DFT results

Q: What does PBEsol ΔSCF on r2SCAN+rVV10 geometries give for a surface Ga atom (bonded to 3 O, and to F of the adsorbate; 0.1 Å below the adsorbate-free surface's top heavy atom; one of 3 alike) beside intact adsorbed MoF6 on β-Ga<sub>2</sub>O<sub>3</sub> (010) surface without adsorbates (coverage 0.73 × 10¹⁴ cm⁻²) (remark: its lab check passed, but had no case like this; the surface is metastable, as it has a lower form; partly dissociated, with a bond stretched by over 18%; at best metastable, as a reacted form is lower; a bond of the surface opens)?
A: The core-level Ga 2p3/2 binding-energy shift (relative to the substrate's own line) is -0.07 eV.